- gaseous AsBr2, name: arsenic dibromide: CCSD(T)//ωB97X-D3(BJ) (remark: not checked against measurements) vertical ionization energy 8.44 eV, adiabatic ionization energy 8.38 eV, vertical electron affinity 1.72 eV
- the aqueous conversion of [GaF4(H2O)2]⁻ (octahedral, singlet) to [GaF4(H2O)]⁻ (trigonal bipyramidal, singlet), balanced by liquid water: LC-ωPBE-D3(BJ)/SMD//B3LYP-D4 with no outer waters (remark: not checked against measurements) standard Gibbs energy change at 25 °C -10.8 kJ/mol